Computed values

Within Boltzmann equation in r2SCAN, AuLuO₂ (R3̄m) (temperature: 300) is found to have an average lattice thermal conductivity at 300 K (r2SCAN) of 7.6 W/m-K, a lattice thermal conductivity along the least conductive direction at 300 K (BTE, r2SCAN) of 6.01 W/m-K, a ratio of κ_L in the most conductive direction to that in the least conductive at 300 K (Boltzmann transport, r²SCAN) of 1.40, a mean phonon Γ/ω at 300 K (r2SCAN BTE) of 3.6 % and a Wigner coherence term as a fraction of the total lattice thermal conductivity at 300 K (r2SCAN, Boltzmann transport) of 2 %.